{"formula": "Mg2Sn2As3P", "sg": "C2, #5", "xc": "r²SCAN+SOC", "relaxation-time-normalized electrical conductivity of the undoped crystal along its most conductive axis at 600 K [×10¹⁸ per Ω m s]": 4.5e-05, "relaxation-time-normalized electrical conductivity of the undoped crystal along its most conductive axis at 900 K [×10¹⁸ per Ω m s]": 0.0038, "second-largest principal value of intrinsic σ/τ at 600 K [×10¹⁸ per Ω m s]": 3.9e-05, "second-largest principal value of intrinsic σ/τ at 900 K [×10¹⁸ per Ω m s]": 0.0034, "electrical conductivity divided by relaxation time (undoped, third-best conducting axis, 600 K) [×10¹⁸ per Ω m s]": 3.6e-05, "electrical conductivity divided by relaxation time (undoped, third-best conducting axis, 900 K) [×10¹⁸ per Ω m s]": 0.0031}
{"formula": "CuGa2AsSe2", "sg": "I-4m2, #119", "xc": "r²SCAN+SOC", "remark": "The undoped crystal's own electrons and holes change the coefficient by 10 μV/K or more up to 10¹⁸ per cm³ at 300 K, up to 10¹⁹ at 600 K and up to 10²⁰ at 900 K, and the second set's often at heavier doping and lower temperature too. Those values, of which some even have their sign reversed, hang on the gap, and on giving electrons and holes the same relaxation time. r2SCAN usually makes a gap too narrow. HSE06 gives these bands a gap of 0.82 eV", "intrinsic a-axis conductivity per unit relaxation time (σa/τ) at room temperature [×10¹⁸ per Ω m s]": 0.054, "intrinsic a-axis conductivity per unit relaxation time (σa/τ) at T = 600 K [×10¹⁸ per Ω m s]": 0.61, "intrinsic a-axis conductivity per unit relaxation time (σa/τ) at T = 900 K [×10¹⁸ per Ω m s]": 1.7, "undoped electrical conductivity over relaxation time along the c axis at room temperature [×10¹⁸ per Ω m s]": 0.039, "undoped electrical conductivity over relaxation time along the c axis at 600 K [×10¹⁸ per Ω m s]": 0.48, "undoped electrical conductivity over relaxation time along the c axis at 900 K [×10¹⁸ per Ω m s]": 1.4}
{"formula": "BaCu2Se2", "sg": "I4/mmm, #139", "xc": "HSE06+SOC", "intrinsic a-axis conductivity per unit relaxation time (σa/τ) at T = 600 K [×10¹⁸ per Ω m s]": 7.9e-05, "intrinsic a-axis conductivity per unit relaxation time (σa/τ) at T = 900 K [×10¹⁸ per Ω m s]": 0.0075, "undoped electrical conductivity over relaxation time along the c axis at 600 K [×10¹⁸ per Ω m s]": 4.6e-05, "undoped electrical conductivity over relaxation time along the c axis at 900 K [×10¹⁸ per Ω m s]": 0.0025}
{"formula": "CuHg2AlS4", "sg": "I-4", "xc": "HSE06+SOC", "undoped electrical conductivity over relaxation time at 900 K [×10¹⁸ per Ω m s]": 0.0022}
{"formula": "SrCa8Sb6", "sg": "R-3, #148", "xc": "HSE06+SOC", "undoped electrical conductivity over relaxation time at 900 K [×10¹⁸ per Ω m s]": 0.00086}
{"formula": "2H-tungsten disulfide", "sg": "P63/mmc, #194", "xc": "HSE06+SOC", "undoped electrical conductivity over relaxation time at 900 K [×10¹⁸ per Ω m s]": 0.00063}
{"formula": "Bi4Ti3O12 (bismuth titanate)", "sg": "I4/mmm, #139", "xc": "r²SCAN+SOC", "intrinsic a-axis conductivity per unit relaxation time (σa/τ) at T = 900 K [×10¹⁸ per Ω m s]": 0.00045, "undoped electrical conductivity over relaxation time along the c axis at 900 K [×10¹⁸ per Ω m s]": 2.3e-05}
{"formula": "RbSb2", "sg": "C2/m", "xc": "r²SCAN+SOC", "remark": "The undoped crystal's own electrons and holes change the coefficient by 10 μV/K or more up to 10¹⁸ per cm³ at 600 K and up to 10¹⁹ at 900 K, and the second set's often at heavier doping and lower temperature too. Those values, of which some even have their sign reversed, hang on the gap, and on giving electrons and holes the same relaxation time. r2SCAN usually makes a gap too narrow. HSE06 gives these bands a gap of 0.83 eV", "undoped electrical conductivity over relaxation time at room temperature [×10¹⁸ per Ω m s]": 1.2e-05, "undoped electrical conductivity over relaxation time at 600 K [×10¹⁸ per Ω m s]": 0.014, "undoped electrical conductivity over relaxation time at 900 K [×10¹⁸ per Ω m s]": 0.20}